Computed values

1. Hf2TaS2Se4 (P3m1), under uniaxial strain of -0.8% in the [0001] direction: r2SCAN+rVV10 lattice parameter along the a axis 3.627 angstrom, lattice constant c 18.20 angstrom, ρ 7.353 g cm⁻³, average nearest-neighbor distance 2.585 angstrom, minimum first-shell coordination distance d_min of S 2.510 angstrom, maximum distance from S to its first-shell neighbors 2.525 angstrom
2. Y2AsSb (P3m1), at 3 GPa: DFT-r2SCAN lattice parameter along the a axis 4.158 angstrom, lattice constant c 14.20 angstrom, ρ 5.849 g cm⁻³, average nearest-neighbor distance 2.957 angstrom, minimum first-shell coordination distance d_min of As 2.882 angstrom, maximum distance from As to its first-shell neighbors 2.970 angstrom
3. Hf4NbFe5 (P4/mmm), without spin polarization: DFT-PBEsol lattice parameter along the a axis 3.078 angstrom, lattice constant c 15.36 angstrom, ρ 12.39 g cm⁻³, average nearest-neighbor distance 2.651 angstrom
4. MnCu5As (P4/mmm): DFT-r2SCAN lattice parameter along the a axis 3.742 angstrom, lattice constant c 6.831 angstrom, ρ 7.768 g cm⁻³, average nearest-neighbor distance 2.505 angstrom, minimum first-shell coordination distance d_min of As 2.465 angstrom, maximum distance from As to its first-shell neighbors 2.465 angstrom
5. Ca3YNP2 (Immm), +1.5% uniaxial strain along [001]: DFT-r2SCAN lattice parameter along the a axis 4.555 angstrom, unit-cell parameter b 4.583 angstrom, lattice constant c 15.09 angstrom, ρ 3.006 g cm⁻³, average nearest-neighbor distance 2.555 angstrom, minimum first-shell coordination distance d_min of N 2.278 angstrom
6. RbCrVCl6 (P312): DFT-r2SCAN lattice parameter along the a axis 6.270 angstrom, lattice constant c 7.423 angstrom, ρ 2.635 g cm⁻³, average nearest-neighbor distance 2.486 angstrom
7. Sc4Mn4PbSi3 (I4mm), without spin polarization: DFT-PBEsol lattice parameter along the a axis 5.372 angstrom, lattice constant c 13.48 angstrom, ρ 5.899 g cm⁻³, average nearest-neighbor distance 2.471 angstrom
8. NbCoSe2 (P-4m2): rVV10 lattice parameter along the a axis 3.781 angstrom, lattice constant c 6.041 angstrom, ρ 5.957 g cm⁻³, average nearest-neighbor distance 2.548 angstrom, minimum first-shell coordination distance d_min of Se 2.548 angstrom, maximum distance from Se to its first-shell neighbors 2.548 angstrom
9. Zr3SnSe6Te2 (P1), at 3 GPa: r2SCAN+D3(BJ) lattice parameter along the a axis 6.612 angstrom, unit-cell parameter b 7.622 angstrom, lattice constant c 7.535 angstrom, ρ 6.018 g cm⁻³, average nearest-neighbor distance 2.678 angstrom, minimum first-shell coordination distance d_min of Se 2.605 angstrom
10. In2ZrSe3 (P21/m), (010) plane strained biaxially by +2.4%: r2SCAN+rVV10 lattice parameter along the a axis 8.348 angstrom, unit-cell parameter b 3.840 angstrom, lattice constant c 10.70 angstrom, ρ 5.454 g cm⁻³, average nearest-neighbor distance 2.774 angstrom, minimum first-shell coordination distance d_min of In 2.951 angstrom
11. Pd2CuSn (P4/mmm): DFT-PBEsol lattice parameter along the a axis 3.978 angstrom, lattice constant c 3.809 angstrom, ρ 10.88 g cm⁻³, average nearest-neighbor distance 2.754 angstrom; vs lab value: Pd2CuSn (cabriite, Pmmm): density = 10.73 g/cm³ (X-ray density)
12. Fe2Ir (Cmcm): DFT-PBEsol (remark: not the ground state) lattice parameter along the a axis 2.582 angstrom, unit-cell parameter b 13.16 angstrom, lattice constant c 4.009 angstrom, ρ 14.82 g cm⁻³, average nearest-neighbor distance 2.483 angstrom
13. RuCoAg2Al6 (P3m1): DFT-r2SCAN lattice parameter along the a axis 4.199 angstrom, lattice constant c 10.36 angstrom, ρ 5.641 g cm⁻³, average nearest-neighbor distance 2.500 angstrom, minimum first-shell coordination distance d_min of Al 2.445 angstrom, maximum distance from Al to its first-shell neighbors 2.847 angstrom
14. TaNb6WC4 (P3m1): DFT-r2SCAN lattice parameter along the a axis 3.121 angstrom, lattice constant c 19.70 angstrom, ρ 9.691 g cm⁻³, average nearest-neighbor distance 2.182 angstrom, minimum first-shell coordination distance d_min of Ta 2.183 angstrom, maximum distance from Ta to its first-shell neighbors 2.183 angstrom
15. InCuO (P21/m), pressure: 3 GPa: DFT-r2SCAN lattice parameter along the a axis 6.091 angstrom, unit-cell parameter b 5.564 angstrom, lattice constant c 6.220 angstrom, ρ 6.681 g cm⁻³, average nearest-neighbor distance 1.991 angstrom, minimum first-shell coordination distance d_min of Cu 1.830 angstrom
16. CoNi3Al4 (Pmmm), (100) plane strained biaxially by +2%: DFT-r2SCAN lattice parameter along the a axis 2.767 angstrom, unit-cell parameter b 4.137 angstrom, lattice constant c 8.283 angstrom, ρ 6.007 g cm⁻³, average nearest-neighbor distance 2.477 angstrom, minimum first-shell coordination distance d_min of Al 2.471 angstrom